{"formula": "Hf2Ir", "sg": "I4/mmm, no. 139", "xc": "optPBE-vdW", "mean density of states in a window of roughly ±0.2 eV centred on EF [states/eV per atom]": 0.665, "mean Fermi speed [10⁵ m/s]": 3.963}
{"formula": "InAl3P2Sb2", "sg": "Amm2", "xc": "DFT (r2SCAN)", "me* [m_e]": 0.19}
{"formula": "GaGeP", "sg": "P3m1, no. 156", "xc": "hybrid DFT (HSE06)", "remark": "without LO-TO splitting", "highest-frequency Γ mode without LO–TO splitting [cm-1]": 384}
{"formula": "CaHgBr2", "sg": "R-3m, no. 166", "xc": "PET-OMat-S (machine-learned potential)", "remark": "without LO-TO splitting", "highest-frequency Γ mode without LO–TO splitting [cm-1]": 223}
{"formula": "AlB2P2As", "sg": "I-4m2, no. 119", "case": "(001) biaxial strain, ε = -1%", "xc": "DFT-PBEsol", "computed VBM–CBM gap [eV]": 0.30}
{"formula": "MgMoN2", "sg": "P6_3/mmc, no. 194", "case": "(11-20) biaxial strain, ε = +1.6%", "xc": "DFT (r2SCAN)", "out-of-plane strain normal to (11-20) [%]": -0.677}
{"formula": "Tl2SiSe3", "sg": "P-1, no. 2", "case": "(001) biaxial strain, ε = -2.4%", "xc": "DFT (r2SCAN)", "remark": "without LO-TO splitting", "highest-frequency Γ mode without LO–TO splitting [cm-1]": 457}
{"formula": "Mg2Al3InSe8", "sg": "R-3m", "xc": "r²SCAN+D3(BJ)", "me* [m_e]": 0.30}
{"formula": "BaNiCu", "sg": "P-6m2", "xc": "DFT-PBEsol", "room-temperature resistivity [micro-ohm cm]": 14.3}
{"formula": "AuAlSSe", "sg": "I2_12_12_1, no. 24", "case": "same cell size and shape as AgAlSSe", "xc": "DD-r²SCANH", "computed VBM–CBM gap [eV]": 1.88}
{"formula": "Ti6Al3CN2", "sg": "Cm, no. 8", "xc": "DFT (r2SCAN)", "cell volume per atom [Å3/atom]": 13.3}
{"formula": "AtBr3", "sg": "Cmc2_1, no. 36", "xc": "rev-vdW-DF2", "cell volume per atom [Å3/atom]": 36.5}